Crystal	Space group	Case	experimental value	Theory	Remark	Result
CrRh3	I4/mmm	(100) surface, 7.5 Å film	-	DFT (r2SCAN)	doubtful	workfunction 4.8 eV
B19 TiPd	Pmma	Zr substituting for Ti, 1 in 16	-	SG4	doubtful: it includes the strain energy of another functional's geometry	substitution energy 0.0 eV
NiS2	P21/c	sheet, 1 layer	-	r2SCAN+rVV10	-	cleavage energy Ecl 0.5 J m⁻²
pirquitasite (AZTS)	#82	Pb on the Sn site (PbSn), site fraction 1/4	-	ωB97X	doubtful	calculated largest energy gap near the Fermi level 5.500 eV
Cu2In2Te3S	#5	-	-	hybrid DFT (HSE06)	-	volume 28 Å^3/atom
hexagonal Na3P	P63/mmc	(10-10) surface, 17.1 Å film	-	DFT (r2SCAN)	-	mean NN distance 2.777 Å; distance between the top and bottom atomic planes of the slab 16.05 Å; minimum interatomic distance 2.596 Å
Zr4HfTaMo2C8	C2/m	-	-	DFT (r2SCAN)	-	volume 12 Å^3/atom
Mg2PtGaO6	R3	Ge substituting for Ga, 1 in 4	-	DFT (PBEsol)	-	D(E) averaged from about 0.4 eV below to about 0.4 eV above EF 0.391 states/eV per atom
Au3Cu5	#65	Ag on the Cu site (AgCu) (site 1 of 3), site fraction 1/20	-	optPBE-vdW	-	D(E) averaged from about 0.4 eV below to about 0.4 eV above EF 0.284 states/eV per atom
K2IrBr6	C2/m	-	-	DFT (r2SCAN)	-	cell parameter a 12.32 Å; length of lattice vector b 7.384 Å; c-axis length 7.557 Å; theoretical density 4.539 g/cm3; mean NN distance 2.681 Å; lattice parameter β (conventional cell) 127.1 degrees
4H-niobium(IV) selenide	-	Sn on the Nb site (SnNb) (site 1 of 3), site fraction 1/16	-	rVV10	doubtful: the cell isn't fully relaxed	D(E) averaged from about 0.4 eV below to about 0.4 eV above EF 0.741 states/eV per atom
Mg11YCu	#12	neutral Y-on-Cu antisite (YCu), 52-atom simulation cell	-	hybrid DFT (HSE06)	-	D(E) averaged from about 0.4 eV below to about 0.4 eV above EF 0.397 states/eV per atom
CaY8	#139	neutral C interstitial (C_i), 27-atom simulation cell	-	r2SCAN+D3(BJ)	-	D(E) averaged from about 0.4 eV below to about 0.4 eV above EF 1.538 states/eV per atom
Sr5RhAg2	#2	Au on the Rh site (AuRh), site fraction 1/4	-	DFT (r2SCAN)	-	cell parameter a 7.541 Å; length of lattice vector b 8.434 Å; c-axis length 9.950 Å; mean dopant-site bond length (CN = 6) 3.108 Å; change in cell volume per atom 1.475 %
Fe8Pt	#139	-	-	DFT (PBEsol)	-	net spin moment 2.2 μB per atom
Fr2ScAgCl6	#225	(110) face, slab thickness = 11.0 Å	-	PET-MAD-S 1.6+D3(BJ) (machine-learned potential)	-	surface formation energy 0.4 J m⁻²
Zr3Ti2N5	Immm	(010) surface, 4.4 Å film	-	DFT (PBEsol)	-	surface formation energy 1.5 J m⁻²
PdNi2Al3	#123	(101) face, slab thickness = 13.8 Å	-	DFT (PBEsol)	-	surface formation energy 2.2 J m⁻²
FeCoPt2	#139	(100) face, slab thickness = 3.8 Å	-	DFT (PBEsol)	-	calculated bandgap energy 0.0 eV
LuPd2Si2	I4/mmm	Cu substituting for Pd, 1 in 10	-	hybrid DFT (HSE06)	-	D(E) averaged from about 0.4 eV below to about 0.4 eV above EF 0.351 states/eV per atom
ZrPd2Cu	#139	(100) face, slab thickness = 7.9 Å	-	r2SCAN+rVV10	-	surface formation energy 2.4 J m⁻²
CoPd5As	P4/mmm	neutral Pd vacancy (12-fold site), 28-atom cell	-	PBEsol+DMFT	-	largest lasting magnetic moment of any d shell in the paramagnetic regime 1.944 μ_B; largest instantaneous d-shell moment m_inst 2.018 μ_B
IrPTe	Pmn21	-	-	TPSS	doubtful: it includes the strain energy of another functional's geometry	formation energy from the elements -0.4 eV per atom
Pt3Ag2	#1	Pb on the Ag site (PbAg) (site 3 of 4), site fraction 1/12	-	HSE12	-	D(E) averaged from about 0.4 eV below to about 0.4 eV above EF 0.438 states/eV per atom
Zr2CuSi4	Cmcm	(001) surface, 3.7 Å film	-	DFT (PBEsol)	-	D(E) averaged from about 0.2 eV below to about 0.2 eV above EF 0.562 states/eV per atom
InGa3Se3S	-	Fe on the Ga site (FeGa) (next to 1 In, 1 S and 2 Se) in a sheet, site fraction 1/12	-	DFT (r2SCAN)	-	cell parameter a 3.794 Å; length of lattice vector b 6.608 Å; vertical distance between the top and bottom atoms 5.127 Å; mean dopant-site bond length (CN = 4) 2.430 Å; relative variation of the area per atom 0.844 %
Pd2Ag5	#15	-	-	DFT (PBEsol)	-	volume 16 Å^3/atom
Sc6AsP2Sb3	#12	-	-	rev-vdW-DF2	-	volume 22 Å^3/atom
Y4Si5Ge	#12	-	-	DFT (r2SCAN)	-	formation energy from the elements -0.7 eV per atom
Cs2PbZn2S4	C2/m	-	-	MACE-MPA-0 (machine-learned potential)	-	Voigt–Reuss–Hill shear modulus 14.10 GPa; aggregate Young's modulus Y (VRH) 35.72 GPa; ν (Hill average) 0.267; longitudinal wave velocity of the polycrystalline aggregate 3.091 km/s; transverse elastic wave velocity in the polycrystal 1.742 km/s; elastic-constant Debye temperature TD 187.6 K
chalcopyrite zinc tin diphosphide	#122	W on the Sn site (WSn), site fraction 1/8	undoped ZnSnP2 (chalcopyrite, I-42d): band gap = 1.66 eV (at Γ)	r2SCAN+rVV10	-	calculated largest energy gap near the Fermi level 0.383 eV; calculated E_gap (HOMO-LUMO) 0.383 eV
hafnium(IV) sulfide	#166	-	-	mTASK	-	calculated Eg^dir 3.080 eV